Calculations on dicobalt hexacarbonyl tert-butylacetylene adsorbed on α-cristobalite SiO2(101) with 4.9 single silanols per nm² (adsorbed as the whole molecule, 0.61 per square nanometre) with r2SCAN+rVV10 yield an O-H(surf)···O hydrogen bond length (shortest, H···O) of 2.23 Å and a largest change in d(Co–C) from the free to the adsorbed molecule of 0.012 Å.